DFT results

Q: What does optB88-vdW//r2SCAN+rVV10 give for the reaction HfCp(NMe2)3 → C11H22HfN3* + H* (by C-H scission; HfCp(NMe2)3 = (cyclopentadienyl)tris(dimethylamido)hafnium) on H-terminated Ru(0001) with one H atom in every fcc hollow (surface cell area 1.01 nm²) (remark: not checked against measurements)?
A: The reaction energy (from the separated reactants to the adsorbed products, with the surface annealed) is -0.17 eV.

Q: What does optB88-vdW//rev-vdW-DF2 give for scission of a ring bond in cyclo[C(CH₃)(O)CHCHCHCHCH]*, yielding CH₃C(O)CHCHCHCHCH*, on Mo(110) (remark: not checked against measurements)?
A: The reaction energy (each species adsorbed separately) is -0.40 eV.